| Crystal | Symmetry | System | Theory | Electronic density of states near the Fermi level (within about 0.4 eV) [states/eV per atom] | Spin polarization near the Fermi level [%] | Total spin moment m_s of the cell [Bohr magnetons] | Largest atomic spin magnetic moment [Bohr magnetons] |
|---|---|---|---|---|---|---|---|
| Rh2NiAl | P4/mmm | Fe substituting for Al, 1 in 8 | MVS | 1.030 | -50.47 | 18.32 | 3.405 |